DFT results

Q: What does DFT (r2SCAN) give for Ru3 Si4 Zr2 (C2/c)?
A: The electron occupation of the 4d subshell per zirconium atom is 3.1, the E_F-referenced center of mass of the occupied Zr 4d partial DOS is -2.97 eV, the electron occupation of the 4d subshell per ruthenium atom is 7.5, the E_F-referenced center of mass of the occupied Ru 4d partial DOS is -3.29 eV, the electron occupation of the 3p subshell per silicon atom is 2.7 and the E_F-referenced center of mass of the occupied Si 3p partial DOS is -4.48 eV.